We ran HSE06-D3(BJ)//r²SCAN+rVV10 on the etch step F2(g) → 2 F (each on 1 Ge) (F2 breaking its F-F bond) on p(2×2) buckled-dimer reconstruction of clean Ge(100) (1.28 nm² slab model) (remark: its k-points omit Γ, so the gap may be too wide) and found that its theoretical thin-slab energy gap before the reaction step, taking surface states into account is 0.75 eV, its slab HOMO energy vs. vacuum before the reaction step is -5.08 eV, its pre-reaction lowest unoccupied energy level of the slab with respect to vacuum is -4.33 eV and its theoretical band gap of the thin slab with adsorbed products, including surface states is 0.93 eV.
We ran r2SCAN on the Σ9 (114)[1-10] symmetric tilt grain boundary in bcc W (pulled along its normal at 0 K with the lateral lattice held, 34-site bicrystal 4.5 Å across at its narrowest with boundaries 13 Å apart, 520 eV cutoff, strain counted from the clean bicrystal's length) and found that its distance between the W-W neighbours that the load stretches most (at the highest stress) is 4.12 Å, its radius of the largest void, to the nearest nucleus (at the highest stress) is 2.5 Å and its largest lateral slip between neighbouring atoms (at the highest stress) is 0.4 Å.